When perovskite CaTiO3 ((001) film clamped to the lattice of LaNiO3, space group P21/m, pseudocubic axes a ≤ b) is calculated with LDA (remark: the same calculation in r2SCAN+rVV10 missed its lab check; r2SCAN+rVV10 missed a lab check of how strain shifts anatase's soft mode), the soft-mode frequency along a is 126 cm-1, the soft-mode frequency along b is 99 cm-1, the soft-mode frequency along c is 100 cm-1, the soft-mode share of the ionic permittivity along a is 0.79, the soft-mode share of the ionic permittivity along b is 0.35 and the soft-mode share of the ionic permittivity along c is 0.90. When Al_i migration in titanium silicon carbide in P63/mmc is calculated with HSE06 on r2SCAN geometries (remark: not checked against measurements; a lower, disordered structure isn't counted; a hybrid on so coarse a k-mesh is unreliable in a metal), the migration barrier (within the (001) plane) is 0.13 eV.